Compound; System; Theory; Remark; Initial-state contribution to the O 1s binding energy shift from the average over O atoms in the defect-free film [eV]; O 1s binding energy shift in the initial-state approximation, relative to the same atom without the defect [eV]
low-density amorphous InGaZnO4 (5.24 g/cm³); "O atom (bonded to 1 In, 1 Ga and 1 Zn; 3.90 Å from the defect) at interstitial H (charge +1; as a hydroxyl; nearest metals In at 2.8 Å, Zn at 2.9 Å, In at 3.0 Å, Zn at 3.0 Å and In at 3.1 Å)"; r2SCAN; "not checked against measurements; a learned potential made the glass; includes a lasting rearrangement of the glass; without the cell's charged background, about 0.2 eV higher per unit of positive charge; with the core hole its sign may differ"; 0.38; 0.38